The reaction N-H* + Ti(NMe2)4 → N-Ti(NMe2)3* + HNMe2 (first ligand exchange) on NH₂- and H-passivated Si(100)-2×1 with one of each per dimer, lined up on opposite sides of the dimer row (computational cell spanning 1.18 nm^2) was studied in transition-state theory on rev-vdW-DF2//r2SCAN+rVV10 (remark: r2SCAN+rVV10 missed its lab check on barriers), where its decadic logarithm of the unimolecular rate constant (s⁻¹) for reaction of the adsorbed complex at 100 °C equals 6.3, its decadic logarithm of the unimolecular rate constant (s⁻¹) for reaction of the adsorbed complex at 200 °C equals 7.7, its decadic logarithm of the unimolecular rate constant (s⁻¹) for reaction of the adsorbed complex at 300 °C equals 8.6 and its decadic logarithm of the unimolecular rate constant (s⁻¹) for reaction of the adsorbed complex at 400 °C equals 9.3.
Within DFT (r2SCAN), an O vacancy with Mg in place of Hf beside it near the interface of monoclinic HfO2(001) on amorphous SiO2 (distance to interface 1 = 0.7 Å, in m-HfO₂) (remark: one site in one model; the same calculation in HSE06 missed its lab check) is found to have an Et − EV (0/-1, m-HfO₂) of 4.35 eV.
Pca2₁ HfO₂ with an uncompensated oxygen-vacancy concentration of 1.56% of the O sublattice (sharing the in-plane lattice of the polar phase's (001) film at 0% biaxial strain, in the orientation where its own energy is lowest, Hf₃₂O₆₃ computational cell) was studied in HSE06 on r2SCAN+rVV10 geometries (remark: not checked against measurements), where its film energy relative to the polar orthorhombic phase (Pca2_1) film equals 0.0 meV per formula unit.
Within r2SCAN+rVV10, polar Pca2₁ Hf₀.₅Zr₀.₅O₂ with cation-site fractions of 6.25% Zn and 6.25% W (zero external stress, random alloy modelled by one Hf₁₄Zr₁₄Zn₂W₂O₆₄ SQS) is found to have an ECN of W of 6.3, an average length of bonds to W of 1.968 Å, an ECN of O of 3.3 and an average length of bonds to O of 2.114 Å.
An In atom (neighbours O at 2.06, 2.07, 2.13, 2.25, 2.28 and 2.31 Å; nearest metal Ga at 3.01 Å; 6.8 Å from the defect) at an O vacancy holding one H (charge 0; as H on metal; the missing O was bonded to 3 In; nearest metals In at 2.2 Å, In at 2.3 Å, In at 2.4 Å, Zn at 3.2 Å and In at 3.7 Å) in low-density amorphous structure of InGaZnO₄ at 4.75 grams per cubic centimetre was studied in HSE06 on r2SCAN geometries (remark: not checked against measurements; a learned potential made the glass; it may ionize in a larger cell; this method's Ga and In couplings were 30 to 70% too small in two measured radicals; the isotropic part lacks core polarization; this form is never the stable one in HSE06), where its isotropic hyperfine constant A_iso of ¹¹⁵In equals 90.0 MHz, its smallest-magnitude principal value of the ¹¹⁵In hyperfine tensor equals 89.0 MHz, its ¹¹⁵In hyperfine interaction along the principal axis of second-strongest coupling equals 89.0 MHz and its A_max(¹¹⁵In) (hyperfine principal value of largest magnitude) equals 92.0 MHz.
the Si–O bond-breaking reaction between H₃PO₄ and Si(OH)F₂-OH with participation of H₃O⁺ under aqueous conditions (associative mechanism, 3 additional explicit waters, preformed etchant complex at 1 mol/L) was studied in PBE0-D3(BJ)/SMD//B3LYP-D4 (remark: this method missed its lab check), where its largest free energy barrier at 25 °C measured from the reactants or any preceding minimum equals 46.5 kJ mol⁻¹ and its log10 k (Eyring, per bond, k in s⁻¹, 25 °C, 1 M preassociated etchant) equals 4.6.
diffusion of the Ti vacancy along the (113) twin boundary in C54 TiSi2 (axes ordered a < b < c) was studied in RPBE (remark: not checked against measurements), where its point-defect segregation energy from bulk TiSi₂ (negative if exothermic) equals -1.45 eV.
Silver in an interstitial position (Agᵢ) in Ga₇AlAs₈ [No. 216] (ordered alloy, elemental reference states for all atomic chemical potentials) was studied in rev-vdW-DF2 with HSE06 band edges (remark: a lower state may be missing; not checked against measurements), where its defect formation energy E^f for a mid-gap Fermi level equals 2.04 eV and its most stable charge state with the Fermi level at midgap equals 1 e.
Within ωB97X-D3(BJ), the ligand swap between (COD)Ru(CH₂CHCH₂)₂ and Si₂H₆ in the gas phase, forming (COD)RuH(CH₂CHCH₂) + CH₂CHCH₂SiH₂SiH₃ (cod: 1,5-cyclooctadiene) is found to have an entropy of activation at 298 K and 1 bar (singlet pathway, from separated reactants) of -158.4 J/(mol K) and a change in zero-point energy on going from the free reactants to the singlet transition state of 4.7 kJ mol⁻¹.
An ordered monolayer of the phosphonic acid C12H27O3P (R-PO(OH)2 → RPO3* + H2, R = dodecyl) on pristine Ag(111) (coverage 4.63 molecules nm⁻², 1 per surface cell) was studied in r2SCAN+rVV10 on rev-vdW-DF2 geometries (remark: not checked against measurements), where its ΔE_rxn per molecule (vs uncoated surface + gas, negative if favourable) equals -0.89 eV and its surface work function prior to functionalisation equals 4.53 eV.
The recoil ejection of HfF from the surface of hydroxylated monoclinic HfO2(001), with 7.6 bridging OH per nm², then modified (OH replaced by F: 0.9 per nm²) (kick along the outward normal to the group HfF as a whole with ligands that it shared with its neighbours, which has 5 Hf-O and 1 F-Hf bonds to the surface and whose Hf lies 1.75 Å below the highest atom, 1.06 nm² cell at 0 K) was studied in r2SCAN+rVV10 on r2SCAN geometries (remark: not checked against measurements), where its E_removal (neutral HfF to infinite separation, unrelaxed) equals 20.94 eV.
Within r2SCAN with half a core hole, an O atom (neighbours Zn at 1.91 Å (which has 4 O), Zn at 1.96 Å (4 O), Zn at 2.01 Å (4 O), Zn at 2.24 Å (4 O)) in amorphous In-Zn oxide (In:Zn = 1:5) (defect-free, quenched sample 4, 1 eV broadening, energy scale calibrated to ZnO's measured peak) (remark: not checked against measurements; a learned potential made the glass) is found to have an oxygen K-edge photoabsorption cross section at peak 1 of 3 of 1.17 Mb, a peak absorption cross section at the oxygen K edge (2nd peak out of 3) of 0.48 Mb and a maximum cross-section of the 3rd of 3 peaks in the O K-edge absorption spectrum of 0.44 Mb.
Ta on Hf's site next to Y on Zr's site in HfZrO4 [Pc] (polar orthorhombic phase, Hf and Zr in alternate (001) planes, charge -1, spin 1/2, about C1 symmetry, nucleus: Hf with 7 O at 2.05 to 2.28 Å, 3.79 Å from the atom with the most spin) was studied in r2SCAN on HSE06 geometries, where its Voronoi atomic spin population ρ equals 0.004 electrons.
One impact of a neutral 50 eV Ar atom on bare Mo(110) surface (perpendicular impact on a slab at 0 K, lateral offsets of 0.87 Å from an uppermost Mo and 0.84 Å from Mo lying 2.1 Å below the top, depth positive below the highest host atom) was studied in r2SCAN molecular dynamics (remark: one trajectory, not a mean), where its PE gain (t = 24.2 fs) equals 22.18 eV, its PE gain (t = 30.9 fs) equals 15.03 eV, its PE gain (t = 55.4 fs) equals 14.76 eV, its PE gain (t = 66.4 fs) equals 20.88 eV, its PE gain (t = 77 fs) equals 19.87 eV and its PE gain (t = 98 fs) equals 25.30 eV.
The band of the Si-N stretch of NH bonded to Ga and Si (mixed with the skeletal bend at Si bonded to three C and N; one mode per cell) at the reacting site after the step N-H* + SiMe3(NMe2) → N-SiMe3* + HNMe2 on GaN(101̄0) with all Ga on-top sites singly occupied by NH₂ and all N on-top sites by H (slab model with a cell area of 1.0 nm²) was studied in DFT-PBEsol (remark: not checked against measurements; another conformer than in r2SCAN+rVV10; the product may have lower forms; rough, from few k-points), where its in-plane IR intensity per cell (x + y) equals 110 km/mol.
Within HSE06 ΔSCF on r2SCAN geometries, Be on Ga's site next to Sn on Ga's site in zinc-blende GaAs [F-43m] (charge 0, atom: As with 1 Be at 2.30 Å, 2 Ga at 2.46 Å and 1 Sn at 2.60 Å, 2.3 Å from the defect) (remark: such values missed their lab check; one k-point can split like atoms by about 0.3 eV) is found to have an As 3d core-electron binding energy shift (ΔCEBE) relative to the pristine lattice of 0.07 eV.